{"compound": "InGaZnO4 with an amorphous structure", "system": "O atom (of a hydroxyl; neighbours Ga at 1.88 Å (which has 4 O), Zn at 2.10 Å (5 O), Zn at 2.23 Å (5 O); H at 0.973 Å; 0.97 Å from the defect) at interstitial H (charge +1; as a hydroxyl; nearest metals Ga at 2.4 Å, Zn at 2.5 Å, Zn at 2.7 Å, Zn at 2.8 Å and Ga at 2.9 Å), 1 eV smearing, energy calibration from the experimental ZnO peak position", "method": "LAK with a full core hole on r2SCAN geometries", "remark": "such values missed their lab check; a learned potential made the glass; includes a lasting rearrangement of the glass", "O K-edge absorption onset at a cross section of 0.25 Mb [eV]": 534.18, "O K-edge XAS intensity-weighted average energy (IWAE, 528–548 eV) [eV]": 539.43, "photon energy of the 1st of 2 absorption maxima at the oxygen K edge [eV]": 536.8, "hν at the 2nd of 2 O K-edge absorption maxima [eV]": 540.1}
{"compound": "amorphous multicomponent oxide with In, Ga and Zn cations in a mole ratio of 1:1:4", "system": "O atom (neighbours Zn at 1.96 Å (which has 4 O), In at 2.07 Å (5 O), In at 2.08 Å (5 O)), quenched, defect-free, sample ID 4, 1 eV broadening applied, energy calibrant: measured ZnO peak", "method": "r2SCAN with a full core hole", "remark": "such values missed their lab check; a learned potential made the glass", "O K-edge absorption onset at a cross section of 0.25 Mb [eV]": 531.26, "O K-edge XAS intensity-weighted average energy (IWAE, 528–548 eV) [eV]": 538.11, "photon energy of the 1st of 4 absorption maxima at the oxygen K edge [eV]": 532.8, "hν at the 2nd of 4 O K-edge absorption maxima [eV]": 534.9, "O K-edge XAS peak energy E_peak (3rd of 4) [eV]": 539.6, "4th peak energy in O K-XANES (of 4 peaks) [eV]": 544.2}
{"compound": "amorphous multicomponent oxide with In, Ga and Zn cations in a mole ratio of 5:1:3", "system": "O atom (of a hydroxyl; neighbours Zn at 2.01 Å (which has 4 O), In at 2.17 Å (5 O), In at 2.30 Å (6 O); H at 1.002 Å; 1.0 Å from the defect) at interstitial H (charge +1; as a hydroxyl; nearest metals Zn at 2.2 Å, Ga at 2.5 Å, In at 2.7 Å, In at 2.7 Å and In at 2.7 Å), 1 eV smearing, energy calibration from the experimental ZnO peak position", "method": "LAK with a full core hole on r2SCAN geometries", "remark": "such values missed their lab check; a learned potential made the glass; the structure isn't a minimum in HSE06", "O K-edge absorption onset at a cross section of 0.25 Mb [eV]": 533.17, "O K-edge XAS intensity-weighted average energy (IWAE, 528–548 eV) [eV]": 539.54, "photon energy of the 1st of 2 absorption maxima at the oxygen K edge [eV]": 536.1, "hν at the 2nd of 2 O K-edge absorption maxima [eV]": 539.9}
{"compound": "amorphous multicomponent oxide with In, Ga and Zn cations in a mole ratio of 1:2:1", "system": "O atom (neighbours In at 2.07 Å (which has 6 O), In at 2.09 Å (6 O), In at 2.12 Å (5 O)), quenched, defect-free, sample ID 1, 1 eV broadening applied, energy calibrant: measured ZnO peak", "method": "r2SCAN with a full core hole", "remark": "such values missed their lab check; a learned potential made the glass", "O K-edge absorption onset at a cross section of 0.25 Mb [eV]": 531.59, "O K-edge XAS intensity-weighted average energy (IWAE, 528–548 eV) [eV]": 538.31, "photon energy of the 1st of 3 absorption maxima at the oxygen K edge [eV]": 533.7, "hν at the 2nd of 3 O K-edge absorption maxima [eV]": 536.8, "O K-edge XAS peak energy E_peak (3rd of 3) [eV]": 547.1}